According to DFT-r2SCAN, Y₆CAs₂ (#14) has a bulk modulus of 64 GPa.
At the DFT-r2SCAN level, MoO₃ (#129) shows a bulk modulus of 107 GPa.
At the r2SCAN+rVV10 level, Ba₂CaSnTe₄ (#10) shows a bulk modulus of 37 GPa.
According to DFT-r2SCAN, CaNi₂Sb (#166) has a bulk modulus of 74 GPa.
At the r2SCAN+rVV10 level, InF₄ (#12) shows a bulk modulus of 21 GPa.
At the DFT-r2SCAN level, LaPd2Al9 (I41/amd) shows a bulk modulus of 102 GPa.
According to r2SCAN+rVV10, Ag₃BiTe₃ (#148) has a bulk modulus of 39 GPa.
According to DFT-r2SCAN, ZrIr₄Sn₆ (#121) has a bulk modulus of 142 GPa.
At the r2SCAN+rVV10 level, C₄H₆O₄ (#14) shows a bulk modulus of 25 GPa.
At the r2SCAN+rVV10 level, C₅H₆S₄ (#15) shows a bulk modulus of 11 GPa.
According to DFT-r2SCAN, SrCaAu₁₀ (#47) has a bulk modulus of 107 GPa.
According to r2SCAN+rVV10, Ca₂AuAs (#38) has a bulk modulus of 57 GPa.
At the DFT-r2SCAN level, CoNi₉Ga₂ (#123) shows a bulk modulus of 208 GPa.
At the DFT-r2SCAN level, Cr₃As (#223) shows a bulk modulus of 48 GPa.
At the DFT-r2SCAN level, SrPt₂As₂ (#14) shows a bulk modulus of 104 GPa.
According to DFT-r2SCAN, Mg₂IrIn (#194) has a bulk modulus of 96 GPa.